V_O with 2 added H near the a-ZrO2/a-Al2O3 interface, at a depth of 0.1 Å in amorphous Al2O3 from interface 1 by r²SCAN (remark: one site in one model; the defect moves or rebonds away from this site; not checked against measurements) => binding energy of 2 H atoms relative to separate interstitials 5.8 Å into amorphous ZrO2 (positive if bound), Fermi level at the amorphous ZrO2 conduction-band edge -0.08 eV